{"compound": "Al1 Ge1 Ni1", "space_group": "#216", "method": "r2SCAN meta-GGA", "magnetization M [μB per atom]": 0.00}